First-principles data

Formula  Space group  System  Functional  Work function [eV]
Sr2AuTe(10-17)  R-3m, #166  -  r2SCAN+rVV10  2.84
LiZnGa(10$\bar{1}$3)  P6$_3$/mmc, hexagonal  -  r2SCAN meta-GGA  3.75
Au3Hg  Pm-3m  (111) surface  DFT (PBEsol)  5.05
ErScZr2Ru4  P4/mmm  (113) surface  r2SCAN meta-GGA  3.71
ZrNb3O6  P6322  (11-22) surface  r2SCAN meta-GGA  3.51
TaZn2  Fd-3m  (311) surface  r2SCAN+rVV10  4.41
BaAg$_9$(11$\bar{2}$2)  P$\bar{3}$1m, trigonal  -  r2SCAN meta-GGA  3.59
Sr$_2$Pd$_9$Sb$_3$(10$\bar{1}$)  C2/c, monoclinic  -  r2SCAN meta-GGA  3.47